Computed values

| formula | system | theory | remark | result |
|---|---|---|---|---|
| unsupported 5-cation-layer ZrO2 (110) slab cleaved from the cubic Fm-3m phase | uncovered surfaces, symmetry kept fixed | r2SCAN+rVV10 | not checked against measurements; keeps its phase only while its symmetry is held | ⟨M–O⟩ bond length of 3-coordinated surface O atoms 2.17 Å; average Bader charge on surface O atoms bonded to 3 cations -1.33 e |
| T-phase (P42/nmc) Hf0.5Zr0.5O2 (101) film with 8 layers of metal ions and vacuum on both sides | indexed on a 3.6 × 3.6 × 5.2 Å cell, Hf and Zr in alternate planes, in-plane lattice relaxed, with areas as cut, bare | r2SCAN+rVV10 | not checked against measurements | mean cation–O bond length for 3-coordinate O on the lower-vacuum-level side 2.20 Å; average Bader charge of O bonded to 3 cations at the surface with the lower vacuum level -1.34 e; mean cation–O bond length for 4-coordinate O on the lower-vacuum-level side 2.19 Å; average Bader charge of O bonded to 4 cations at the surface with the lower vacuum level -1.34 e |
| freestanding (101)-oriented HfO2 thin film 8 cation layers thick, cut from the ferroelectric orthorhombic Pca2_1 phase | polar along c, each face carrying 1 H2O per 36 Å² cell, with 1 H⁺ fewer on the positive face and 1 more on the negative face | r2SCAN+rVV10 | not checked against measurements | avg. O bond length (O CN = 3, negative polar face) 2.12 Å; average Bader charge of O bonded to 3 cations at the negative polar face -1.32 e; avg. OH–cation bond length (OH bound to 1 cation, negative polar face) 2.01 Å; mean net charge from Bader analysis of OH with 1 cation neighbour on the polarisation's negative face -0.67 e; mean length of the bonds from OH to its 2 coordinating metal ions at the negative polar termination 2.17 Å; mean Bader charge on OH bonded to 2 cations at the negative polar face -0.69 e |
| unsupported slab model of β-Ga2O3(-201) built from 2 cation layers of the C2/m crystal | pristine surface, indexed using lattice parameters 12.2, 3.0 and 5.8 Å | r2SCAN+rVV10 | not checked against measurements; the film left that phase as it relaxed, and what it became depends on the search | mean cation–O bond length for 3-coordinate O on the lower-vacuum-level side 1.92 Å; average Bader charge of O bonded to 3 cations at the surface with the lower vacuum level -1.27 e |
| free-standing α-Al2O3(11-20) slab (corundum, R-3c) with 6 cation layers | Miller indices referred to a 4.8 × 4.8 × 13.0 Å cell, 4 H2O adsorbed per 36 Å² surface cell on each side | r2SCAN+rVV10 | not checked against measurements; some molecules are loosely bound and turn easily; sensitive to the arrangement of H | mean cation–O bond length for 3-coordinate O on the lower-vacuum-level side 1.84 Å; average Bader charge of O bonded to 3 cations at the surface with the lower vacuum level -1.65 e; mean cation–O bond length for 4-coordinate O on the lower-vacuum-level side 1.91 Å; average Bader charge of O bonded to 4 cations at the surface with the lower vacuum level -1.68 e; average bond length d of OH with 1 cation neighbor on the lower-vacuum-level side 1.86 Å; mean Bader charge on OH coordinated to 1 cation on the lower-vacuum-level side -0.77 e |